Task: estimate the RPBE//rev-vdW-DF2 result for the elementary step SiH3Cl* → SiH3* + Cl* on the Si termination of TaSi2(10-12) at 6.5 nm⁻² I precoverage (1.53 nm² cell) (remark: the barrier may be far too high, as the path may not begin at the reactant's lowest pose; the surface itself rearranges; the search may have missed a lower arrangement of the layer).
Answer: TS energy vs. gas-phase reactant 2.90 eV

Q: What does r²SCAN+rVV10//rev-vdW-DF2 give for the reaction HI* → H* + I* on Ru(0001) precovered with 1.9 (MeCp) per nm² (1.59 nm² cell) (remark: the same calculation in rev-vdW-DF2 missed its lab check on clean surfaces' barriers; any barrier to entering the layer is left out)?
A: The TS energy vs. gas-phase reactant is -0.68 eV.

Task: estimate the RPBE//rev-vdW-DF2 result for the reaction CH3CH(CH3)OH* → CH3CH(CH3)O* + H* on Mo(110) precovered with 10.7 O per nm² (1.12 nm² cell) (remark: the layer has a lower arrangement that the search missed; any barrier to entering the layer is left out).
Answer: TS energy vs. gas-phase reactant 0.53 eV

Task: estimate the optB88-vdW//rev-vdW-DF2 result for the Si2Cl6* → 2 SiCl3* reaction on silicon-terminated NbSi2(10-12) carrying a 6.5 nm⁻² CH3 precoverage (1.53 nm² cell) (remark: the same calculation in rev-vdW-DF2 missed its lab check on clean surfaces' barriers; the surface itself rearranges; the layer rearranges into a higher form than its reference, and a lower one may exist; may include a further rebuilding of the surface; any barrier to entering the layer is left out; further bonds break past the saddle).
Answer: TS energy vs. gas-phase reactant 1.03 eV

Task: estimate the r²SCAN+rVV10//rev-vdW-DF2 result for the reaction CH3CH(CH3)OH* → CH3C(CH3)OH* + H* on Rh(111) precovered with 1.3 hfac per nm² (1.57 nm² cell, hfac: hexafluoroacetylacetonate) (remark: the same calculation in rev-vdW-DF2 missed its lab check on clean surfaces' barriers; any barrier to entering the layer is left out; the slab's lower magnetic state isn't used).
Answer: TS energy vs. gas-phase reactant -0.54 eV

Task: estimate the rev-vdW-DF2 result for the reaction Hf(CH3)2Cp2* → Hf(cyclo[CCHCHCHCH])(CH3)2(Cp)* + H* on Hf/N-terminated HfN(100) (remark: this method missed its lab check; the saddle has no imaginary mode on a rigid slab).
Answer: TS energy vs. gas-phase reactant -0.40 eV

Q: What does r²SCAN+rVV10//rev-vdW-DF2 give for the decomposition of surface-bound IrH(CO)4 to surface-bound Ir(CO)4 and H on Ir(111) with 5.8 coadsorbed CO per nm² (1.03 nm² cell) (remark: the same calculation in rev-vdW-DF2 missed its lab check on clean surfaces' barriers; the layer rearranges into a higher form than its reference, and a lower one may exist; only an estimate, as no saddle converged)?
A: The TS energy vs. gas-phase reactant is -2.82 eV.

Q: What does r²SCAN+rVV10//rev-vdW-DF2 give for the reaction Al(CH3)2Cl* → Al(CH3)2* + Cl* on Al/Ni-terminated NiAl(110) precovered with 22.4 Ni per nm² (0.94 nm² cell) (remark: the same calculation in rev-vdW-DF2 missed its lab check on clean surfaces' barriers; the surface itself rearranges; may include the slab's own magnetism; the layer rearranges into a higher form than its reference, and a lower one may exist)?
A: The TS energy vs. gas-phase reactant is -2.35 eV and the ΔEa,app (covered − clean), with gas-phase reference states is -1.19 eV.

Q: What does RPBE//rev-vdW-DF2 give for the dissociation of adsorbed MoCl5 into adsorbed MoCl4 and adsorbed Cl on the Si-terminated (110) surface of Mo3Si precovered with 7.4 Cl per nm² (1.35 nm² cell) (remark: the layer rearranges into a higher form than its reference, and a lower one may exist)?
A: The TS energy vs. gas-phase reactant is 3.29 eV.

Task: estimate the rev-vdW-DF2 result for the reaction Co(CH2CHCH2)(CO)3* → Co(CH2CHCH2)(CO)2* + CO* on Si-terminated CoSi2(111) whose surface already holds 5.4 CH3 per nm² (1.49 nm² cell) (remark: this method missed its lab check on clean surfaces' barriers; the surface itself rearranges; any barrier to entering the layer is left out; only an estimate, as no saddle converged).
Answer: TS energy vs. gas-phase reactant -0.64 eV

Task: estimate the RPBE//rev-vdW-DF2 result for the decomposition of Rh(CH2CHCH2)(CO)2* to Rh(CH2CHCH)(CO)2* + H* over Al/Rh-terminated RhAl(110) in the presence of coadsorbed CH3 (5.9 nm⁻²) (1.01 nm² cell) (remark: the barrier may be too high, as the path starts above the reactants' lowest state; the layer rearranges into a higher form than its reference, and a lower one may exist).
Answer: TS energy vs. gas-phase reactant 2.04 eV and ΔEa,app (covered − clean), with gas-phase reference states 2.16 eV

Task: estimate the rev-vdW-DF2 result for I elimination from adsorbed SiH2I2 to adsorbed SiH2I on Si-terminated IrSi(011) (lattice axes b < a < c) carrying 5.1 F/nm² (1.57 nm² cell) (remark: this method missed its lab check on clean surfaces' barriers; any barrier to entering the layer is left out).
Answer: TS energy vs. gas-phase reactant -0.37 eV

Task: estimate the r²SCAN+rVV10//rev-vdW-DF2 result for the reaction Mo((CH3)3CN)2(N(CH3)2)2* → Mo(CH3C(CH2)(CH3)N)((CH3)3CN)(N(CH3)2)2* + H* on Si-terminated tetragonal MoSi2(112) precovered with 3.6 I per nm² (1.65 nm² cell) (remark: the same calculation in rev-vdW-DF2 missed its lab check on clean surfaces' barriers; the barrier may be too high, as the path starts above the reactants' lowest state; any barrier to entering the layer is left out).
Answer: TS energy vs. gas-phase reactant -1.02 eV

Task: estimate the optB88-vdW//rev-vdW-DF2 result for the Al(CH3)2Cl* → Al(CH3)Cl* + CH3* step on an Al-terminated θ-CuAl2(001) slab carrying 2.2 co-adsorbed hfac per nm² (1.83 nm² cell, hfac: hexafluoroacetylacetonate) (remark: the same calculation in rev-vdW-DF2 missed its lab check on clean surfaces' barriers; the layer has a lower arrangement that the search missed; counts from the reactant's rearranged layer; the top may be too high, as its layer is in a higher form than the reactant's; the search may have missed a lower arrangement of the layer).
Answer: TS energy vs. gas-phase reactant -0.51 eV

Task: estimate the rev-vdW-DF2 result for WOF4* → WF4* + O* on I-precovered, Si-terminated tetragonal WSi2(112) (5.6 I/nm²) (1.24 nm² cell) (remark: this method missed its lab check on clean surfaces' barriers; the layer has a lower arrangement that the search missed; the surface itself rearranges; the layer rearranges into a higher form than its reference, and a lower one may exist; may include a further rebuilding of the surface; DFT didn't follow the whole path).
Answer: TS energy vs. gas-phase reactant 2.06 eV

Q: What does optB88-vdW//rev-vdW-DF2 give for the reaction SiH3N(CH3)2* → N(CH3)2* + SiH3* on Co/Si-terminated CoSi(100) precovered with 2.6 acac per nm² (1.56 nm² cell, acac: acetylacetonate) (remark: the same calculation in rev-vdW-DF2 missed its lab check on clean surfaces' barriers; only an estimate, as no saddle converged)?
A: The TS energy vs. gas-phase reactant is 0.94 eV.

Q: What does RPBE//rev-vdW-DF2 give for the reaction Al(C2H5)3* → Al(C2H5)2* + C2H5* on Al/Sc-terminated Al3Sc(111) precovered with 5.2 C2H5 per nm² (1.16 nm² cell) (remark: the layer rearranges into a higher form than its reference, and a lower one may exist)?
A: The TS energy vs. gas-phase reactant is 3.93 eV.

Task: estimate the RPBE//rev-vdW-DF2 result for the reaction Ti(N(CH3)2)2Cl2* → Ti(CH3NCH2)(N(CH3)2)Cl2* + H* on Al-terminated γ-TiAl(110) precovered with 5.8 C2H5 per nm² (1.37 nm² cell) (remark: the surface itself rearranges; may include a further rebuilding of the surface).
Answer: TS energy vs. gas-phase reactant 3.01 eV

Q: What does RPBE//rev-vdW-DF2 give for the reaction Ni(tmeda)Cl2* → Ni(tmeda)Cl* + Cl* on Ni/Si-terminated NiSi(111) precovered with 2.6 H per nm² (1.54 nm² cell, tmeda: tetramethylethylenediamine) (remark: any barrier to entering the layer is left out; may be bound too weakly, as this method favours another spin)?
A: The TS energy vs. gas-phase reactant is 0.10 eV.

Q: What does rev-vdW-DF2 give for the reaction AlCl3* → AlCl2* + Cl* on Al-terminated RuAl(100) precovered with 11.2 CO per nm² (1.07 nm² cell) (remark: this method missed its lab check on clean surfaces' barriers; the saddle has no imaginary mode on a rigid slab; the layer rearranges into a higher form than its reference, and a lower one may exist)?
A: The TS energy vs. gas-phase reactant is 1.25 eV.

Task: estimate the rev-vdW-DF2 result for the reaction Ni(CO)4* → Ni(CO)3* + CO* on Ni-terminated δ-Ni2Si(100) (axes b < a < c) precovered with 13.4 Si per nm² (1.05 nm² cell) (remark: this method missed its lab check on clean surfaces' barriers).
Answer: TS energy vs. gas-phase reactant -0.63 eV

Q: What does r²SCAN+rVV10//rev-vdW-DF2 give for the surface reaction SiH3Cl_ads → SiH2Cl_ads + H_ads on Ti5Si3(0001), Si/Ti termination (remark: the same calculation in rev-vdW-DF2 missed its lab check; the saddle has no imaginary mode on a rigid slab; run without spin, with rev-vdW-DF2's change with spin added; the program warned about an electronic state; the barrier may be too low, as DFT didn't follow the whole path; it probably has a faster way to split)?
A: The TS energy vs. gas-phase reactant is -2.42 eV.

Q: What does r²SCAN+rVV10//rev-vdW-DF2 give for Co(CO)3(NO)* dissociation to Co(CO)2(NO)* and CO* on Al–Co-terminated CoAl(110) with an adlayer of 14.3 Al atoms nm⁻² (0.91 nm² cell) (remark: the same calculation in rev-vdW-DF2 missed its lab check on clean surfaces' barriers; the surface itself rearranges; only an estimate, as no saddle converged; the slab's lower magnetic state isn't used)?
A: The TS energy vs. gas-phase reactant is -2.54 eV and the ΔEa,app (covered − clean), with gas-phase reference states is 0.58 eV.

Q: What does r²SCAN+rVV10//rev-vdW-DF2 give for the reaction Ti(CH3)2Cp2* → Ti(CH2)(CH3)Cp2* + H* on Si-terminated C54-TiSi2(111) precovered with 2.8 (Cp) per nm² (1.82 nm² cell) (remark: the same calculation in rev-vdW-DF2 missed its lab check on clean surfaces' barriers; the layer rearranges into a higher form than its reference, and a lower one may exist; any barrier to entering the layer is left out)?
A: The TS energy vs. gas-phase reactant is 0.26 eV.